A surface Zn atom (bonded to 3 O, and to F of the adsorbate; 1.6 Å below the adsorbate-free surface's top heavy atom) beside intact adsorbed WF6 on bare a-InGaZnO4 surface (θ = 0.86 nm⁻²) was studied in r²SCAN ΔSCF on r²SCAN+rVV10 geometries (remark: its lab check passed, but had no case like this; one small patch, and a learned potential made the glass; partly dissociated, with a bond stretched by over 18%; a bond of the surface opens), where its core-level Zn 2p3/2 binding-energy shift (relative to the substrate's own line) equals 0.47 eV, its initial-state part of the Zn 2p3/2 shift (relative to the substrate's own line) equals 0.05 eV and its final-state (screening) part of the Zn 2p3/2 shift (relative to the substrate's own line) equals 0.42 eV.